First-principles data

AlSi₄C₄N (space group R3m, rhombohedral) by r2SCAN with the gap of HSE06, with independent particles => largest principal refractive index in the long-wavelength limit 2.43, oscillator energy in the single-oscillator model of refractive index dispersion 8.5 eV
InO (space group I4/mmm) by HSE => computed smallest valence-to-conduction band separation at the same k-point 1.72 eV
RbAgZnTe₂ (space group Pnma, orthorhombic), temperature: 300 by Boltzmann equation in PET-MAD, on a structure that the potential relaxed and DFT didn't => coherence fraction κC/κL at room temperature (MLIP, BTE) 25.10 %, four-phonon scattering rate normalized to the total rate for heat-carrying phonons at room temperature (BTE with MLP force constants) 16.5 %, thermal-conductivity-weighted median phonon mean free path at room temperature from the BTE with a machine-learning interatomic potential 9.4 nm, 300 K lattice thermal conductivity (LTC) along a from the Peierls–Boltzmann equation using a machine-learned potential 0.39 W/(m K), MLIP-based phonon thermal conductivity in the b direction at room temperature from Boltzmann transport theory 0.60 W/(m K), lattice thermal conductivity along the c axis at room temperature (BTE, MLIP) 0.44 W/(m K)
LiCu2Mn6Te9 (space group Imm2) by r²SCAN => highest magnetic moment on any atom 4.32 μ_B, μ_0M_s 0.59 T, magnitude of the spin polarization at the Fermi level 100 %, energy of the lowest non-ferromagnetic order relative to the ferromagnetic state 36 meV per magnetic atom